* CaSSe4 (space group Cmcm): r2SCAN meta-GGA volume 30.6 Å³ per atom